First-principles data

Q: What does HSE06 hybrid DFT give for a neutral Zr(Ti) center (site 2 of 3) in monoclinic Zr2Ti3NbN6 [Pm, #6] (24-site supercell)?
A: The density of states within about 0.4 eV of the Fermi level is 0.302 states/eV per atom.

Q: What does DFT-LDA give for an As(Ge) center (next to 2 Ge and 2 Sn) in tetragonal ordered Sn0.5Ge0.5 [P-4m2, #115] (substitution level 1/16)?
A: The density of states within about 0.4 eV of the Fermi level is 0.135 states/eV per atom.